CoNbF6 (Fm-3m) was studied in DFT (PBE), where its volume equals 16.5 Å³/atom.